First-principles data

Task: estimate the PBEsol result for Pt5AlP in P4/mmm (r2SCAN structure).
Answer: mean Fermi velocity 7.05 ×10⁵ m/s